DFT results

Mg₃Y₂CuAu (Amm2) by PET-OMat-S (machine-learned potential) => G_VRH 16.84 GPa, VRH Young's modulus 45.37 GPa, highest zone-center phonon frequency of the computed cell 229.9 cm⁻¹, mixing energy relative to Mg₃Y₂Cu₂ and Mg₃Y₂Au₂ in the Cmmm structure -3.592 meV per atom, polycrystalline Poisson's ratio ν (Hill average) 0.347, aggregate compressional wave velocity V_P 3.725 km/s
Zr₃PtPd₂Zn₃ (P6̄2m) by PET-OMat-S (machine-learned potential) => G_VRH 40.03 GPa, VRH Young's modulus 108.7 GPa, elastic stiffness c11 186.4 GPa, elastic stiffness c12 106.0 GPa, elastic stiffness c13 105.3 GPa, elastic stiffness c33 147.9 GPa